DFT results

fluorite-type PtSn2 (Fm-3m), Nb substituting for Pt, 1 in 8 / r²SCAN / unit-cell edge length a 6.500 angstrom / average distance from the impurity site to the 8 nearest atoms 2.835 angstrom / change in cell volume per atom 0.901 %
orthorhombic TlMgKSiTe4 (I222, no. 23) / r²SCAN / unit-cell edge length a 7.085 angstrom / cell length b 8.554 angstrom / cell parameter along the c axis 8.638 angstrom
BaLa4Mg (P4/mmm) / r²SCAN / unit-cell edge length a 3.865 angstrom / cell parameter along the c axis 15.50 angstrom / mass per unit volume 5.141 g/cm³ / nearest-neighbor distance averaged over all atoms 3.595 angstrom / average nearest-neighbor distance around Ba (CN = 12) 4.095 angstrom
Ba2Ca7 (P-31m), Hf substituting for Ca (next to 6 Ba and 6 Ca), 4.76% Hf / r²SCAN / unit-cell edge length a 6.943 angstrom / cell parameter along the c axis 9.835 angstrom / average distance from the impurity site to the 12 nearest atoms 3.887 angstrom / change in cell volume per atom -3.933 %
monoclinic Mo2W2S5Se3 (Cm, no. 8) / rVV10 / unit-cell edge length a 26.16 angstrom / cell length b 3.266 angstrom / cell parameter along the c axis 5.650 angstrom
enargite-type Cu3SbS4, Pb-for-Cu substitution (site 1 of 2), 1/12 substitution / r²SCAN / unit-cell edge length a 7.708 angstrom / cell length b 6.602 angstrom / cell parameter along the c axis 6.375 angstrom / average distance from the impurity site to the 4 nearest atoms 2.818 angstrom / change in cell volume per atom 4.771 %
trigonal Ag3AuPt2 (P-3m1, no. 164), Cd-for-Ag substitution, 1/18 substitution / r²SCAN / unit-cell edge length a 5.666 angstrom / cell parameter along the c axis 7.103 angstrom / average distance from the impurity site to the 12 nearest atoms 2.867 angstrom / change in cell volume per atom 0.354 %
beta-CaB2H8 (P4_2/m, no. 84), Y-for-Ca substitution, 1/4 substitution / HSE (remark: doubtful: two programs disagree under PBEsol) / unit-cell edge length a 6.914 angstrom / change in cell volume per atom 0.166 %